V₂Sr₃Se₇ (space group I4/mmm, tetragonal), at 4.5 GPa | r2SCAN | density of states within about 0.4 eV of the Fermi energy 0.556 states/eV per atom | spin polarization near the Fermi level 70.27 % | max. atomic spin moment m_s 1.389 Bohr magnetons
PbSn₃Pd₈ (space group Pm, monoclinic), -3% uniaxial strain along [100] | PBEsol | density of states within about 0.4 eV of the Fermi energy 0.370 states/eV per atom | strain-induced change in total energy 5.530 meV per atom | uniaxial stress (tension positive) -3.761 GPa
SnSi4C7 (space group Amm2), on the lattice of GeSi4C7 | LDA | density of states within about 0.4 eV of the Fermi energy 0.193 states/eV per atom
SnSiCo₆Ge₄ (space group P6/mmm, hexagonal) | WC (remark: doubtful) | density of states within about 0.4 eV of the Fermi energy 0.552 states/eV per atom